Calculated properties

Compound, Case, Theory, Remark, "Log10 of the rate constant of crossing the barrier in s⁻¹ (from the adsorbed state, 25 °C)", "Log10 of the rate constant of crossing the barrier in s⁻¹ (from the adsorbed state, 250 °C)", "Log10 of the rate constant of crossing the barrier in s⁻¹ (from the adsorbed state, 600 °C)"
"β-Si3N4(0001) (OH: 6.0 nm⁻², NH: 6.0 nm⁻²)", "etch step (*N)2(*NH)SiF + HF(g) → (*N)2SiF2···*NH2 (HF adding across the Si-N back bond (to *NH)), simulation cell of 1.50 nm²", transition-state theory on HSE06-D3(BJ)//r2SCAN+rVV10 with a CCSD(T) cluster correction, "r2SCAN+rVV10 missed its lab check on barriers; the surface is metastable, as it has a lower form", -13.6, -2.5, 3.4